PBEsol run on Ir3Rh5 in P4/mmm, (110) surface, 5.7 Å film finished: workfunction = 5.23 eV
HSE06+D3 run on Mo2SSeTe2 in C2/m, sheet, 2 layers finished: ionization potential = 4.34 eV
HSE06+D3(BJ) run on rock-salt CdO finished: calculated band gap = 0.89 eV [measured: optical gap = 2.5 eV]
LDA run on Ga3N2P in P3m1, (11-20)-oriented surface, film thickness 8.5 Å finished: calculated lowest direct band-gap energy E_dir = 0.467 eV
HISS run on HfZr2Rh3, (001) film, about 15 Å thick, orientation given in the ordered crystal's axes, with nickel in place of the outermost rhodium finished: near-Fermi-level density of states (DOS, window half-width ≈ 0.2 eV) = 0.373 states/eV per atom
PBE0 run on Pb3SnS2Se2 in Cmmm finished: calculated largest energy gap near the Fermi level = 0.754 eV, calculated highest occupied to lowest unoccupied eigenvalue gap = 0.754 eV
r2SCAN run on Ti4WRu3 in P4/mmm finished: near-Fermi-level density of states (DOS, window half-width ≈ 0.4 eV) = 0.516 states/eV per atom
HSE06 run on CdHgSeTe in Pmc21 finished: calculated band gap = 0.66 eV